HSE06 + one-dimensional multiphonon theory predicts that As substituting for Si in β-Si₃N₄ (net spin 0 μB at charge +1 and 1 μB at charge 0) (remark: one charge is never the lowest (negative U); other routes probably dominate; depends on where the coupling is taken; such values missed their lab check badly, and real capture can be far faster) has an electron-capture cross section of the +1 charge state at 300 K, direct multiphonon process of 4.5e-15 cm², an electron-capture cross section of the +1 charge state at 150 K, direct multiphonon process of 7.3e-15 cm², an electron-capture cross section of the +1 charge state at 450 K, direct multiphonon process of 4.1e-15 cm², a direct multiphonon electron capture coefficient at 300 K for the defect in charge state +1 of 6.2e-08 cm³/s and an E_a of the electron capture cross section around 300 K, defect initially in charge state +1 of -0.01 eV.

rev-vdW-DF2//r2SCAN+rVV10 predicts that the ligand transfer F* + SiCl3(CH3) → Cl* + SiFCl2(CH3), which hands Cl to the added Al atom (originally bonded to 5 F) on defective α-AlF₃(011̄2) surface with one AlF₃ added as an ad-unit (1.92 nm² cell) (remark: not checked against measurements) has an energy of adsorption before the reaction step (negative if bound) of -0.64 eV, an energy change of reaction, separated reactants to products after desorption of -0.15 eV, an energy of reaction from the isolated reactants to the adsorbed products, without desorption of -1.08 eV and a desorption energy (E_des) of the gas-phase product of 0.93 eV.

r²SCAN gives an In atom (with a share of the trapped electrons; neighbours O at 2.17, 2.23, 2.24 and 2.25 Å; nearest metal Zn at 2.64 Å; 3.34 Å from the defect) at interstitial H (charge -1; as a hydroxyl; nearest metals Zn at 2.4 Å, Zn at 2.5 Å, In at 2.5 Å, In at 2.9 Å and In at 3.3 Å) in amorphous oxide with a metal composition of In:Ga:Zn = 5:1:3 (remark: not checked against measurements; a learned potential made the glass; it may ionize in a larger cell; metals trap two of the electrons, and in HSE06 such forms are almost never as stable as charge +1; includes a lasting rearrangement of the glass; without the cell's charged background, about 0.2 eV higher per unit of positive charge; with the core hole its sign may differ) an initial-state In 1s binding energy relative to the average for indium in the defect-free film of 0.22 eV and a change in the atom's initial-state In 1s binding energy on introducing the defect of 0.01 eV.

transition-state theory on ωB97M(2)//PBE0-D3(BJ) gives the gas-phase reaction Nb(NtBu)(OtBu)3 → Nb(NtBu)(OH)(OtBu)2 + Me2C=CH2 (remark: not checked against measurements) a decadic logarithm of k∞ in s⁻¹ at a temperature of 200 °C of -13.1, a decadic logarithm of k∞ in s⁻¹ at a temperature of 300 °C of -8.3 and a decadic logarithm of k∞ in s⁻¹ at a temperature of 400 °C of -4.9.

r2SCAN ΔSCF on r2SCAN+rVV10 geometries gives a surface Ni atom (bonded to H and 5 Si, and to Ge of the adsorbate; 0.2 Å above the adsorbate-free surface's top heavy atom) beside reacted GeH4 (split into GeH3 (on Ni and Si) and H (on Si)) on bare NiSi(010), in the setting Pnma, whose b is the shortest axis (coverage 0.89 per nm²) (remark: its lab check passed, but had no case like this; the thin slab distorts; the surface is metastable, as it has a lower form; its calibration, in a metal, may not carry over; other products may be lower) a BE(Ni 2p3/2) relative to the Fermi edge with single-line experimental calibration of 853.12 eV.

RPBE//rev-vdW-DF2 predicts that the reaction cyclo[CH2CH2CHCHCH]* → CpH* + H* on Mo/N-terminated β-Mo2N(001) has a forward barrier E_a,fwd, referenced to the adsorbed reactant of 0.39 eV.

HSE06 (relaxed in HSE06) predicts that one N atom replacing one O atom in a-InGaZnO₄ at a reduced density of 5.24 g/cm³ (at an O site originally bonded to Zn at 2.02 Å, Zn at 2.04 Å, In at 2.22 Å, In at 2.23 Å) (remark: a learned potential made the glass; not checked against measurements, and a related check on crystals missed; one site in one model) has a reaction energy E_r for occupying the vacant O site from ½N₂ (charge state going from 0 to -1, electron chemical potential at the CBM, negative if downhill) of -0.33 eV and a reaction energy E_r for occupying the vacant O site from ½N₂ (charge state going from +2 to -1, electron chemical potential at the CBM, negative if downhill) of -0.59 eV.

DD-RSH-CAM predicts that Cl on N's site in BN [F-43m] has a q_max (stable charge states) of 2 e and a minimum stable charge q_min of -2 e.

a collision-limit estimate on ωB97M-V//PBE0-D3(BJ) gives the gas-phase reaction GeCl(NH2)3 → GeCl(NH2)2 + NH2 (remark: not checked against measurements) a log10 of an upper bound on the high-pressure rate constant in s⁻¹ at 200 °C of -20.9, a log10 of an upper bound on the high-pressure rate constant in s⁻¹ at 300 °C of -13.9 and a log10 of an upper bound on the high-pressure rate constant in s⁻¹ at 400 °C of -9.0.

r2SCAN-D4//ωB97X-D3(BJ) predicts that the process TaOF₃(g) + e⁻ → TaOF₂(g) + F⁺(g) + 2e⁻ (remark: not checked against measurements) has a thermochemical onset at 0 K of 24.11 eV.

r²SCAN predicts that interstitial hydrogen atom at a pure-edge Lomer dislocation in Ge [Fd3̄m, no. 227] (Burgers vector 1/2⟨110⟩, line along ⟨110⟩, glide plane (001), core structure: 5/7 ring, one defect per 16.1 Å of line) (remark: the crystal between the cell's cores is strongly sheared) has a d_NN(H), bulk, q = +1 of 1.66 angstrom and a Löwdin atomic charge on H in the bulk (q = +1) of -0.07 e.

PBE0-D3(BJ) gives the gas-phase reaction Hf(NH2)3(NMe2) → Hf(NH2)2(NMe2) + NH2 (remark: not checked against measurements; a structure keeps a stray imaginary mode) a BDE at 298 K of 423.5 kJ mol⁻¹ and a molar reaction entropy Δ_rS_m at 298 K and 1 bar of 157 J/(mol K).

HSE06 (relaxed in HSE06) gives substitutional hydrogen on an oxygen site, H_O, in amorphous indium gallium zinc oxide (In:Ga:Zn = 3:1:2) (Fermi level at the conduction band minimum, against ½O2 and ½H2) (remark: a learned potential made the glass; not checked against measurements) a standard deviation of the formation energy over sites, charge state +1 of 0.26 eV.

ωB97M-V/SMD//B3LYP-D4 predicts that the cleavage of the Si–N bond by HF in water for the Si(CH₃)₂(NH₂)-NHSiH₃ cluster model of SiCN (3 further explicit waters, etchant at 1 mol/L, associative path) (remark: this method missed its lab check) has a relative electronic energy of the pre-reactive complex (separated reactants set to zero) of -70.6 kJ mol⁻¹, a TS1 electronic energy relative to the free reactants (Si-F bond forms) of -47.1 kJ mol⁻¹, an electronic energy of formation of the first intermediate (adduct) from the isolated reactants of -98.8 kJ mol⁻¹, an electronic energy of the second transition state (hydrogen transfer) with respect to the isolated reactants of -31.4 kJ mol⁻¹, an electronic energy of the second intermediate (adduct) relative to the isolated reactants of -37.9 kJ mol⁻¹ and a relative electronic energy of TS3 (Si–N scission with H transfer, separated reactants = 0) of -22.5 kJ mol⁻¹.

DD-r2SCAN gives a Ge–vacancy defect pair (Ge_Zr–V_O) in baddeleyite (ZrO₂) (in its lowest form at each charge) (remark: not checked against measurements) a lowest principal elastic dipole moment at charge 0 (positive sign: defect expands the lattice) of 1.6 eV, a middle principal value of the elastic dipole tensor P_ij at q = 0 (positive = expands the crystal) of 5.1 eV and a largest eigenvalue of the defect force-dipole tensor at charge 0 (positive when the defect expands the lattice) of 6.5 eV.

r²SCAN predicts that Sn-doped t-ZrO₂ (P42/nmc) with 6.25% cation substitution and 3.12% of O sites vacant, the vacancies left uncompensated (stress-free, one quasi-random Zr30Sn2O62 cell) (remark: the same calculation in r2SCAN+rVV10 missed its lab check) has a mean static k value at fixed strain of 45.0, a lowest principal clamped static permittivity ε^S of 19.6, an intermediate principal component of the static permittivity tensor (clamped) of 56.5 and a greatest principal value of the static relative permittivity tensor at zero strain change of 58.9.

LAK with a full core hole on r2SCAN geometries gives an O atom (neighbours Ga at 1.83 Å (which has 4 O), Ga at 1.95 Å (5 O), In at 2.21 Å (6 O); 3.92 Å from the defect) at an O vacancy (charge 0; the missing O was bonded to 2 In, 1 Ga and 1 Zn; nearest metals Zn at 1.5 Å, In at 1.9 Å, Ga at 2.5 Å, In at 2.6 Å and Zn at 3.1 Å) in amorphous In-Ga-Zn oxide (In:Ga:Zn = 2:1:2) (1 eV broadening, energy scale calibrated to ZnO's measured peak) (remark: such values missed their lab check; a learned potential made the glass) an O K-edge absorption threshold (taken at a cross-section of 0.25 Mb) of 532.39 eV, an absorption-weighted mean photon energy ⟨E⟩ at the O K edge from 528 to 548 eV of 538.76 eV, an O K-edge XANES peak energy (peak 1 of 2) of 534.4 eV and an E_peak (O K-edge XAS, 2nd of 2 peaks) of 537.3 eV.

B2GP-PLYP-D3(BJ)//ωB97X-D3(BJ) predicts that the gas-phase ion-pair formation e⁻ + ZrCl3(SMe) → ZrCl3⁺ + SMe⁻ + e⁻ (remark: not checked against measurements) has a thermochemical onset at 0 K of 9.79 eV.

r²SCAN predicts that the Al adatom on fcc Al(110) (in a larger cell of 160 sites, ideal cut) (remark: not checked against measurements; this ideal face wouldn't be stable in equilibrium) has a ΔE_f (bulk reference) of 0.24 eV.

r2SCAN ΔSCF on r2SCAN+rVV10 geometries gives a Zn atom (in C2H5Zn; bonded to C, and to 3 Ru of the surface) of the adsorbed product of the step ZnEt2 → ZnEt* + Et* on bare Ru(0001) (coverage 0.99 per nm²) (remark: not checked against measurements; the product may have lower forms) a core-level Zn 2p3/2 binding-energy shift (relative to Zn bonded to 2 C in gaseous ZnEt2, after adding the adsorbate-free surface's work function) of -2.54 eV, an initial-state part of the Zn 2p3/2 shift (relative to Zn bonded to 2 C in gaseous ZnEt2, after adding the adsorbate-free surface's work function) of 0.59 eV and a final-state (screening) part of the Zn 2p3/2 shift (relative to Zn bonded to 2 C in gaseous ZnEt2, after adding the adsorbate-free surface's work function) of -3.13 eV.

ωB97M-V without VV10//ωB97X-D3(BJ) gives gaseous WCl5(PMe3) (name: pentachloro(trimethylphosphine)tungsten) (remark: not checked against measurements) a static isotropic electronic polarizability α_iso of 27.4 Å^3.

rev-vdW-DF2 on r2SCAN+rVV10 geometries predicts that the reaction Si-Si + H2O → Si-OH + H-Si of one molecule with one Si-Si bond in a-SiOₓ (x = 1.5, Si₄₄O₆₆ model) (at one 2.41 Å bond picked for a low transition state, with the attacked Si bonded to 2 O and 2 Si, and the leaving Si to 4 Si at angles of 97°, 118° and 121° to the bond) (remark: the same calculation in r2SCAN+rVV10 missed its lab check on reaction energies; the glass is a bond-switching model) has a ΔE_rxn (vs. free molecule + empty glass, negative = favourable) of -0.17 eV.

optB86b-vdW gives 2L H-MoTe₂ (parallel, AbA BcB) (at -4% biaxial strain, sites lettered from the bottom, anions in capitals) (remark: not checked against measurements) a VBM relative to the vacuum level above of -4.706 eV and an E_CBM − E_vac (top side) of -4.038 eV.

PBE0-D3(BJ)//ωB97X-D3(BJ) predicts that the gas-phase dipolar dissociation e⁻ + Ti(GeH₃)Cl₃ → TiCl₃⁻ + GeH₃⁺ + e⁻ (remark: not checked against measurements) has a thermochemical onset at 0 K of 7.56 eV.

rev-vdW-DF2 predicts that the dissociation of adsorbed HCN into adsorbed CN and H on Si/Ti-terminated C54 TiSi₂(131) (a < b < c setting) (remark: not checked against measurements; the surface itself rearranges) has a ΔE_rxn (species adsorbed separately) of 0.13 eV.

transition-state theory on rev-vdW-DF2//r2SCAN+rVV10 gives the reaction MoH(C5H5)2* + H2 → MoH2(C5H5)* + CpH on amorphous SiO2 with 4.1 OH per nm², carrying the product of O-H* + MoCp2H2 → O-MoH(C5H5)2* + H2 (1.45 nm² cell, gas at 10 Pa) (remark: not checked against measurements; from a constrained structure, not a true saddle; one patch of a glass that a learned potential made; the precursor's own reaction is doubtful; the slab has a lower form; with estimated vibrations) an Arrhenius activation energy E_a with the adsorbed state as initial state, T = 250 °C of 1.86 eV, a log10[k(250 °C)/s⁻¹] for the adsorbed precursor state reacting of -6.5 and a log10 γ (γ = reaction probability per collision) at 250 °C of -19.1.

transition-state theory with Eckart tunneling on ωB97M-V//ωB97X-D3(BJ) gives the reaction of InCl₃ with SiH₂Cl₂ to form In(SiHCl₂)Cl₂ and HCl in the gas phase (remark: not checked against measurements) a log10 of the fraction of collisions leading to reaction at 100 °C (high-pressure limit) of -26.7, a log10 of the fraction of collisions leading to reaction at 200 °C (high-pressure limit) of -22.2, a log10 of the fraction of collisions leading to reaction at 300 °C (high-pressure limit) of -19.2 and a log10 of the fraction of collisions leading to reaction at 400 °C (high-pressure limit) of -17.0.

r2SCAN+rVV10//rev-vdW-DF2 predicts that the ligand-dissociation step Ir(CH₃C(O)CC(CH₃)O)* ⟶ Ir* + CH₃C(O)CC(CH₃)O* at the Ir(111) surface (remark: this method puts whole depositions too far uphill) has a ΔE_rxn (species adsorbed separately) of 0.33 eV.

r²SCAN predicts that Fe substituting for Ir at the (110) antiphase boundary in IrAl [Pm3̄m, no. 221] (with a shift of 1/2[1-11], after sliding sideways from the ideal structure) (remark: not checked against measurements; the reference site may not be converged; the guest's magnetic state differs between sites) has a ΔE_seg (site adjacent to the fault plane, nearest position, negative = segregation favored) of 0.276 eV and a ΔE_seg (most favorable site near the fault, negative = segregation favored) of 0.273 eV.

PBEsol on rescaled r2SCAN geometries gives carbon trapped by the osmium vacancy in OsAl [Pm3̄m, no. 221] (remark: not checked against measurements) a log10 of the vacancy concentration per host atom required to trap 50% of the C at 100 °C of -2.9, a log10 of the vacancy concentration per host atom required to trap 50% of the C at 400 °C of -2.0 and a log10 of the vacancy concentration per host atom required to trap 50% of the C at 800 °C of -1.6.

DD-RSH-CAM predicts that Sc on Hf's site in monoclinic HfO2 [P21/c] (remark: less sure for a partly filled d or f shell; this method missed its lab check) has a charge-state transition level (3+/2+) referenced to the VBM of 0.54 eV, a charge-state transition level (3+/2+) under the CBM of 6.24 eV, a charge-state transition level (2+/+) referenced to the VBM of 0.95 eV, a charge-state transition level (2+/+) under the CBM of 5.83 eV, a charge-state transition level (+/-) referenced to the VBM of 1.64 eV and a charge-state transition level (+/-) under the CBM of 5.15 eV.

DD-r2SCAN predicts that a B–B defect pair (B_C–B_Si) in zinc-blende SiC (in its lowest form at each charge) (remark: not checked against measurements) has a relaxation volume in charge state 0 of 0.2 Å^3, a rate of change of formation energy with (001) in-plane biaxial tensile strain at charge 0 of -5 meV/%, a lowest slope of formation energy vs. tensile strain among defect orientations, uniaxial stress along [110], charge 0 of -3 meV/% and a strain derivative of the defect formation energy for uniaxial stress along [110] (tensile strain positive), charge state 0, maximum over defect orientations of -2 meV/%.